Calculated properties

Al5Co5Rh6 (Pmma) / DFT-PBEsol / calculated E_gap: 0.00 eV